First-principles data

Q: What does LAK on r2SCAN geometries give for a Ga atom (neighbours O at 1.82, 1.92, 1.94 and 1.95 Å; H at 1.77 Å; nearest metal Ga at 3.10 Å; 1.77 Å from the defect) at interstitial H (charge 0; as H on metal; nearest metals Ga at 1.8 Å, Ga at 2.3 Å, Ga at 2.7 Å, Ga at 3.0 Å and Ga at 3.0 Å) in amorphous Ga2O3 (remark: a learned potential made the glass; the isotropic part lacks core polarization; this form is never the stable one in HSE06)?
A: The Ga-69 isotropic HFCC is -111 MHz, the ⁶⁹Ga principal HFCC (smallest in magnitude) is -84.0 MHz, the ⁶⁹Ga hyperfine tensor eigenvalue of second-largest magnitude is -123 MHz and the ⁶⁹Ga hyperfine tensor eigenvalue of greatest magnitude is -125 MHz.

Task: estimate the r2SCAN + T-matrix and Boltzmann transport result for W_i in Si (neutral, 1e20 defects/cm³) (remark: this method missed its lab check).
Answer: k_L (T = 300 K, boundary scattering length 20 nm) 10.9 W m⁻¹ K⁻¹, k_L (T = 300 K, boundary scattering length 100 nm) 17.7 W m⁻¹ K⁻¹ and k_L (T = 300 K, boundary scattering length 1000 nm) 24.5 W m⁻¹ K⁻¹

Task: estimate the HSE06 result for Hf0.5Zr0.5O2 in the monoclinic P21/c phase with cation-site fractions of 6.25% Al and 6.25% Y and a compensating O-site vacancy fraction of 3.12% (stress-free, one quasi-random Hf14Zr14Al2Y2O62 cell) (remark: not checked against measurements).
Answer: shortest pseudocubic lattice parameter 5.165 Å, middle pseudocubic lattice parameter 5.171 Å and longest pseudocubic lattice parameter 5.309 Å

Q: What does PBEsol give for ZrO2 in the tetragonal P42/nmc structure with Sb replacing 18.8% of the cations, charge-balanced by vacancies on 4.69% of the O sites (stress-free, one quasi-random Zr26Sb6O61 cell) (remark: the same calculation in r2SCAN+rVV10 missed its lab check; the tetragonal cell is distorted, and is tetragonal only on average)?
A: The total energy relative to the ferroelectric orthorhombic phase (Pca21) is -28.1 meV per formula unit.

Task: estimate the HSE06 on r2SCAN geometries result for an O atom (bonded to 1 In and 3 Zn at 1.92 to 2.12 Å) in amorphous In-Ga-Zn oxide (In:Ga:Zn = 5:1:6) (defect-free, quenched sample 4) (remark: such values missed their lab check; a learned potential made the glass).
Answer: ¹⁷O quadrupolar coupling constant C_Q -2.49 MHz

Q: What does transition-state theory on r2SCAN+rVV10 give for MoCl5 adsorbed on a full inhibitor layer of butylphosphonic acid (bound by BuPO3H2 → PC4H10O3* + ½ H2; 5.9 per nm²), less one molecule per cell, on Mo (110), bare (1.54 nm² cell, gas at 10 Pa) (remark: not checked against measurements; each molecule is taken to wait as the bound ion; the adsorbed precursor is ionized, so this holds only at about one per cell; the reference layer relaxed to a lower form; with estimated vibrations)?
A: The log10(equilibrium coverage) of the molecularly adsorbed species at 400 °C, as a fraction of sites and with reactions neglected is 0.0.

Q: What does transition-state theory on optB88-vdW//r2SCAN+rVV10 give for the reaction O-[C3H9Si]* + GaCl3 → O-GaCl2* + [C3H9Si]Cl at a full inhibitor layer of (dimethylamino)trimethylsilane (bound by SiMe3(NMe2) + H* → SiC3H9* + C2H7N; 2.7 per nm²) on amorphous Al2O3 with 7.2 OH per nm² (1.11 nm² cell, gas at 10 Pa) (remark: not checked against measurements; one patch of a glass that a learned potential made; the slab has a lower form; with estimated vibrations)?
A: The lg(r_net / s⁻¹) per site, competing pathways excluded, T = 150 °C is -5.1, the lg(r_net / s⁻¹) per site, competing pathways excluded, T = 250 °C is -3.0 and the lg(r_net / s⁻¹) per site, competing pathways excluded, T = 350 °C is -2.6.

Task: estimate the r2SCAN + T-matrix and Boltzmann transport result for a vacant Zr lattice site in monoclinic ZrO2 in P21/c, #14 (charge -4, no free-carrier scattering, 1e20 defects/cm³, axes a < b < c) (remark: this method missed its lab check on dopants that give free carriers; the defect's scattering is probably a little low; the change in the bonds probably reaches beyond the atoms calculated; the host's anharmonic force constants fit less well than usual; a lower structure may have been missed; this charge state may not be the stable one).
Answer: lattice thermal conductivity κ_lat in the [100] direction at room temperature 6.99 W m⁻¹ K⁻¹, κ_L along b at room temperature 8.09 W m⁻¹ K⁻¹ and lattice thermal conductivity κ_L along c* at room temperature 6.29 W m⁻¹ K⁻¹

Task: estimate the r2SCAN+rVV10 result for HBr adsorbed on hydroxylated anatase TiO2(001), with 4.7 terminal OH per nm² (coverage 0.78 per nm², intact) (remark: the real surface's reconstruction is left out; at best metastable, as a reacted form is lower in r2SCAN+rVV10).
Answer: adsorption-induced deformation energy of the surface 0.06 eV, deformation energy of the adsorbate 0.03 eV, E_int between the deformed adsorbate and surface -0.51 eV, E_c^nl contribution to E_ads -0.11 eV, adsorption ΔZPE 0.05 eV and highest normal-mode wavenumber of the adsorbate in the harmonic approximation 1994 cm^-1

Q: What does RPBE give for the Si vacancy on Si/V-terminated C40 VSi2(11-20) (ideal cut, lowest-energy termination) (remark: the same calculation in r2SCAN missed its lab check on pure metals' adatoms; its lowest form is V vacancy plus V on Si's site; uses lower magnetic states in which it wasn't relaxed; this ideal face wouldn't be stable in equilibrium)?
A: The E_m∥, migration barrier in the [001] direction is 1.26 eV, the ΔE_f + ΔE_m for diffusive transport along [001], stoichiometric crystal at 300 °C is 2.45 eV, the energy barrier for migration parallel to [001] from the lowest metastable minimum on the path is 1.24 eV, the hopping barrier across [001] is 1.18 eV, the E_f + E_m, diffusion ⊥ [001], stoichiometric, 300 °C is 2.37 eV and the hopping barrier across [001] measured from the deepest metastable state on the hop path is 1.17 eV.

Q: What does RPBE give for Heusler Pd2ZrAl in Fm-3m (remark: not checked against measurements; the lattice has imaginary phonons at 295 K in one or more functionals)?
A: The A_FS (sum of spin-up and spin-down) is 27.0 Å⁻², the average Fermi velocity is 4.50 ×10⁵ m/s and the density of states at the Fermi level is 0.704 states/(eV atom).

Task: estimate the r2SCAN ΔSCF result for a Zn atom (with a share of the trapped electrons; neighbours O at 1.94, 1.99 and 1.99 Å; nearest metal In at 2.58 Å; 2.2 Å from the defect) at an O vacancy holding one H (charge -1; as H on metal; the missing O was bonded to 1 In and 3 Zn; nearest metals In at 1.4 Å, Zn at 2.2 Å, Zn at 2.4 Å, Zn at 3.0 Å and In at 3.2 Å) in amorphous InGaZnO4 (remark: not checked against measurements; a learned potential made the glass; metals trap two of the electrons, and in HSE06 such forms are almost never as stable as charge +1; includes a lasting rearrangement of the glass; without the cell's charged background, about 0.2 eV higher per unit of positive charge).
Answer: Zn 2p XPS binding energy shift vs. the mean over Zn atoms in the defect-free film -0.54 eV

Task: estimate the TASK on r2SCAN geometries result for heavily doped Ge (Fd-3m) with Bi substituting for 1.85% of the host atoms (8.1×10²⁰ cm⁻³) (periodic array of neutral dopants, at the undoped r2SCAN lattice, no spin-orbit coupling, conduction band edge taken at L) (remark: the same calculation in HSE06 missed its lab check; the sampled k-points may miss some valleys).
Answer: increase in the absorption threshold energy on adding the same number of electrons to the undoped host in jellium 0.564 eV, m*_e,opt of the undoped host at matched carrier density with jellium compensation 0.170 m_0 and unscreened plasma frequency of the undoped host with the same number of electrons in a jellium background 2.56 eV

Task: estimate the PBEsol result for rutile TiO2 with 1 Sn for Ti in 8 formula units ((110) film at +2% biaxial strain, space group Cm, the ideal rutile cell's axes a ≤ b) (remark: not checked against measurements; undoped rutile TiO2 comes out much too soft; includes local shifts around the defects).
Answer: average polar shift of Ti in the a direction 0.032 Å, average polar displacement of Ti along b 0.032 Å and average c-axis polar displacement of titanium atoms 0.047 Å

Q: What does PBEsol on HSE06 geometries give for Sb_Si in low quartz (SiO2) (charge 0, spin 1/2, about C1 symmetry, nucleus: O with 1 Si at 1.63 Å and 1 Sb at 1.99 Å, 1.99 Å from the atom with the most spin)?
A: The ¹⁷O hyperfine coupling (A_xx + A_yy + A_zz)/3 is -79.5 MHz, the oxygen-17 anisotropic hyperfine constant b, defined by A∥ = a + 2b is -40.1 MHz and the spin density integrated over the atom's Voronoi cell is 0.239 electrons.

Q: What does rev-vdW-DF2 give for the reaction Ir(CH2CHCH2)(CO)3* → Ir(CH2CCH2)(CO)3* + H* on Si-terminated IrSi(011) (axes b < a < c) (remark: this method missed its lab check)?
A: The activation barrier relative to the adsorbed reactant is 1.45 eV and the apparent activation energy relative to the gas-phase reactant is -1.49 eV.

Task: estimate the r2SCAN result for an O atom (bonded to 3 In and 1 Ga; 3.72 Å from the defect) at an O vacancy holding one H (charge -1; as H on metal; the missing O was bonded to 1 In and 3 Ga; nearest metals Ga at 1.8 Å, Ga at 2.2 Å, In at 2.2 Å, Ga at 2.4 Å and Ga at 3.0 Å) in amorphous In-Ga-Zn oxide (In:Ga:Zn = 1:3:2) (remark: such values missed their lab check; a learned potential made the glass; metals trap two of the electrons, and in HSE06 such forms are almost never as stable as charge +1; includes a lasting rearrangement of the glass).
Answer: ¹⁷O quadrupolar coupling constant C_Q -2.62 MHz and EFG asymmetry parameter η 0.43

Task: estimate the ωB97M-V//ωB97X-D3(BJ) result for the gas-phase electron-impact dissociative ionization e + PH(SiH3) → PH⁺ + SiH3 + 2e (remark: not checked against measurements).
Answer: 0 K thermochemical threshold energy 12.85 eV

Q: What does B2GP-PLYP-D3(BJ)//ωB97X-D3(BJ) give for the gas-phase dissociative electron attachment e⁻ + HfPh(OMe)3 → Hf(OMe)3⁻ + Ph (remark: not checked against measurements)?
A: The 0 K thermochemical threshold energy is 3.59 eV.

Task: estimate the harmonic transition-state theory on optB88-vdW//rev-vdW-DF2 result for the reaction Al(CH3)Cl2* → AlCl2* + CH3* on Al-terminated Al3Ta(110) (remark: the same calculation in rev-vdW-DF2 missed its lab check on barriers; the saddle has no imaginary mode on a rigid slab).
Answer: log10 k_fwd (s⁻¹) at 200 °C 3.3, log10 k_fwd (s⁻¹) at 300 °C 4.9, log10 k_fwd (s⁻¹) at 400 °C 6.1, log10 of the backward rate constant in site⁻¹ s⁻¹ at 300 °C and unit coverages 9.7 and log10 of the probability of reaction per surface impingement from the gas at 300 °C 0.0

Task: estimate the PBEsol result for H_i in a stack of amorphous SiO2 between Ru(0001) electrodes at 1.1 excess O per square nanometre (3.2 Å inside the electrode from interface 2, 10.5×10¹³ per cm²) (remark: one site in one model).
Answer: Bader charge of the H atom -0.19 e

Q: What does transition-state theory on HSE06-D3(BJ)//r2SCAN+rVV10 give for the reaction O-H* + HfCp(NMe2)3 → O-Hf(C5H5)(NMe2)2* + HNMe2 (HfCp(NMe2)3 = (cyclopentadienyl)tris(dimethylamido)hafnium) at a full inhibitor layer of acetic acid (bound by AcOH + OH* → C2H3O2* + H2O; 6.7 per nm²), less one molecule per cell, on a-HfO2 (6.7 OH/nm²) (1.19 nm² cell, gas at 10 Pa) (remark: not checked against measurements; a surface atom is drawn up, over an unknown barrier; from a constrained structure, not a true saddle; one patch of a glass that a learned potential made; other bonds change too; the separated products may be too high; the top may be a constrained point on the way into the layer; with estimated vibrations)?
A: The lg(r_net / s⁻¹) per site, competing pathways excluded, T = 150 °C is -30.5, the lg(r_net / s⁻¹) per site, competing pathways excluded, T = 250 °C is -26.0 and the lg(r_net / s⁻¹) per site, competing pathways excluded, T = 350 °C is -23.0.

Task: estimate the r2SCAN-D4//ωB97X-D3(BJ) result for the oxidative addition reaction IrCl(CO)3 + HCl → IrHCl2(CO)3 in the gas phase (remark: the same calculation in ωB97M-V missed its lab check on transition metals' reaction enthalpies; the path may end in a higher isomer of the product).
Answer: ΔH_rxn at 298 K -24.4 kJ mol⁻¹

Task: estimate the PBE0-D3(BJ)//ωB97X-D3(BJ) result for the gas-phase dissociation RhO(OH)2 → RhO(OH) + OH (remark: not checked against measurements).
Answer: bond dissociation energy at 0 K 2.99 eV

Task: estimate the HISS result for a substitutional fluorine impurity (F_O) in amorphous In-Ga-Zn-O of composition In:Ga:Zn = 3:2:1 (at an O site originally bonded to Zn at 2.01 Å, In at 2.04 Å, In at 2.10 Å, Fermi level at the conduction band minimum, against ½F2 and ½O2) (remark: a learned potential made the glass; not checked against measurements; one site in one model).
Answer: E_f (q = +1) -1.25 eV and E_f (q = -1) -0.27 eV

Q: What does HSE06 give for Sb adatom defect on a suspended 1T-PtS2 monolayer (remark: such values missed their lab check)?
A: The ε(+1/0) − E_v is 0.94 eV, the E_c − ε(+1/0) is 1.75 eV, the charge-state transition energy E(+1/0) on the absolute vacuum scale is -6.08 eV, the ε(0/-1) − E_v is 1.60 eV, the E_c − ε(0/-1) is 1.09 eV and the charge-state transition energy E(0/-1) on the absolute vacuum scale is -5.42 eV.

Q: What does rev-vdW-DF2 on r2SCAN+rVV10 geometries give for Na adatom on free-standing O-doped 1H-MoS2 monolayer (one upper-face S replaced by O) (remark: the same calculation in r2SCAN+rVV10 missed its lab check)?
A: The binding strength at the deepest site, measured from the isolated atom (positive if bound) is 1.58 eV, the transition-state energy relative to the isolated atom, for passage through the sheet is 6.06 eV, the most favorable site energy, adatom on the perfect sheet as reference is -0.40 eV and the energy at the top of the pass-through path measured from the adatom state on the pristine monolayer is 7.24 eV.

Task: estimate the LAK on r2SCAN geometries result for an In atom (bonded to 5 O at 2.06 to 2.23 Å) in a-InGaZnO (In:Ga:Zn = 2:2:1) (defect-free, quenched sample 4) (remark: such values missed their lab check, which had only other elements; a learned potential made the glass; the sign means little, as η is near 1).
Answer: QCC C_Q for In-115 -151 MHz

Task: estimate the r2SCAN+rVV10 result for HCOOH adsorbed on Ru (0001), bare (1.01 nm² cell).
Answer: E_ads of the molecule (negative = bound) -1.01 eV

Task: estimate the r2SCAN+rVV10 result for antipolar Pbca ZrO2 co-doped with 3.12% La and 3.12% Al on the cation sublattice and charge-compensated by 1.56% vacancies on the O sublattice (stress-free, one quasi-random Zr30LaAlO63 cell) (remark: not checked against measurements).
Answer: total energy relative to the ferroelectric orthorhombic phase (Pca21) -16.9 meV per formula unit

Q: What does r2SCAN give for an In atom (bonded to 6 O at 2.12 to 2.41 Å) in a-InGaZnO (In:Ga:Zn = 2:1:1) (defect-free, quenched sample 4) (remark: such values missed their lab check, which had only other elements; a learned potential made the glass; the sign means little, as η is near 1)?
A: The QCC C_Q for In-115 is 133 MHz and the EFG asymmetry parameter η is 0.95.

Q: What does r2SCAN give for interstitial H in Ti in P63/mmc (most stable site, H next to 6 Ti)?
A: The minimum H-Ti distance is 2.09 Å and the separation of the hydrogen atom from the closest ideal H-neighboring titanium lattice site is 2.05 Å.